Calculated properties

According to DFT-PBEsol, the (0 1 0) surface plane of CsRb (P21/m) (film thickness 16.8 Å) has a vacuum work function of 2.18 eV.